First-principles data

CdS (P63mc), (10-10) surface, ending in CdS over Cd2S2, from the bulk band edges; DFT-HSE06; electron affinity 4.58 eV [lab value: CdS (wurtzite, P63mc): electron affinity = 4.73 eV]
benitoite-type BaSnSi3O9, (11-20)-oriented surface, terminated by a half layer of Si2O4, with O beneath, from the bulk band edges; DFT-HSE06; electron affinity 3.08 eV
triclinic Sr2AgIrO6 (P-1), (100)-oriented surface, O-terminated, with O and O beneath, from the bulk band edges; DFT-r2SCAN; electron affinity 5.05 eV
Sr3CaGe2 (Ibam), (121) surface, ending in Sr over Sr and SrCa, from the bulk band edges; DFT-HSE06; electron affinity 1.79 eV
NiNb2O6 (Pbcn), (100) surface, ending in half a plane of Ni over O, from the bulk band edges; DFT-HSE06; electron affinity 2.42 eV
monoclinic RbCuCl3 (C2/c), (001)-oriented surface, Cl-terminated, with Cu beneath, from the bulk band edges; DFT-r2SCAN; electron affinity 6.37 eV
monoclinic YMoN3 (C2/c), (010)-oriented surface, terminated by 2 N, with Y beneath, from the bulk band edges; DFT-HSE06; electron affinity 3.69 eV
tetragonal Al4C2SeS (I-4), (101)-oriented surface, terminated by a half layer of Se, with Al beneath, from the bulk band edges; DFT-r2SCAN; electron affinity 4.26 eV
KBH4 (P42/nmc), (100) surface, ending in H over KBH2, from the bulk band edges; DFT-HSE06; electron affinity 0.32 eV
BaAg2GeSeS3 (P1), (10-1) surface, ending in half a plane of Ba over S, from the bulk band edges; DFT-HSE06; electron affinity 1.91 eV
monoclinic Ag3P11 (Cm), (11-1)-oriented surface, terminated by a half layer of Ag, with P beneath, from the bulk band edges; DFT-r2SCAN; electron affinity 3.84 eV
AgInTeSe (Cc), (110) surface, ending in Te over In, from the bulk band edges; r²SCAN+rVV10; electron affinity 4.91 eV
monoclinic Cu2CdSnSeS3 (Cm), (20-1)-oriented surface, CdSnS2-terminated, with Cu2SeS beneath, from the bulk band edges; DFT-HSE06; electron affinity 4.57 eV
tetragonal In2SeS2 (I41md), (100)-oriented surface, terminated by a half layer of S, with In beneath, from the bulk band edges; DFT-HSE06; electron affinity 3.72 eV
monoclinic Ba2CrO4 (P21/c), (001)-oriented surface, Ba-terminated, with O, pattern: 1 of 2 that end so beneath, from the bulk band edges; DFT-HSE06; electron affinity 0.02 eV
Sc2S3 (Fddd), (103) surface, ending in Sc2S3 over Sc2S3, from the bulk band edges; DFT-HSE06; electron affinity 4.14 eV
K2Te (Fm-3m), (331) surface, ending in K over Te, from the bulk band edges; r²SCAN+rVV10; electron affinity 1.69 eV
monoclinic LiLa2IrO6 (P21/c), (001)-oriented surface, La2O2-terminated, with 2 O beneath, from the bulk band edges; DFT-HSE06; electron affinity 2.64 eV
orthorhombic ScVPt2Sn2 (Pmn21), (011)-oriented surface, Sc-terminated, with Pt beneath, from the bulk band edges; DFT-HSE06; electron affinity 3.24 eV
tetragonal Ag2MgSnSe4 (I-4), (112)-oriented surface, terminated by Se (out of 4 Se), with Ag2MgSn beneath, from the bulk band edges; r²SCAN+rVV10; electron affinity 5.89 eV
triclinic K2PdS8O26 (P-1), (010)-oriented surface, O-terminated, with O and O beneath, from the bulk band edges; DFT-r2SCAN; electron affinity 5.66 eV
tetragonal perovskite SrSnO3, (001)-oriented surface, SrO-terminated, with SnO2 beneath, from the bulk band edges; DFT-r2SCAN; electron affinity 1.89 eV
hexagonal BaAgSb (P63/mmc), (10-12)-oriented surface, AgSb-terminated, with 2 Ba beneath, from the bulk band edges; r²SCAN+rVV10; electron affinity 2.93 eV
orthorhombic Ba2SrO3 (Fddd), (102)-oriented surface, terminated by a half layer of Ba2O2, with BaSrO2 beneath, from the bulk band edges; DFT-HSE06; electron affinity 0.21 eV